Simulation summary

Mg$_4$VO$_5$ (P$\bar{3}$m1, trigonal), temperature: 300 by Boltzmann equation in the hybrid HSE06 → average phonon linewidth-to-frequency ratio at 300 K from the Boltzmann transport equation with HSE06 0.98 %, coherence fraction κ$_C$/κ$_L$ at 300 K (HSE06, BTE) 2.57 %
calcite-type AlBO3 (R-3c), temperature: 300 by Boltzmann equation in r2SCAN → r2SCAN BTE lattice thermal conductivity at 300 K, averaged over x, y and z 44.33 W/mK, lowest directional κ$_L$ at 300 K (r2SCAN, phonon BTE) 42.58 W/mK, κ$_L$,max/κ$_L$,min at 300 K (r2SCAN, BTE) 1.06, average phonon linewidth-to-frequency ratio at 300 K from the Boltzmann transport equation with r2SCAN 0.55 %, Wigner coherence term as a fraction of the total lattice thermal conductivity at 300 K (r2SCAN, Boltzmann transport) 1.03 %
Ti$_5$NbC$_6$(131) (C2/m, monoclinic) by r2SCAN → surface energy σ 1.7 J/m^2
Co2FeAu3O6 (C2/m), (13-1) surface by r2SCAN+U → surface energy σ 1.0 J/m^2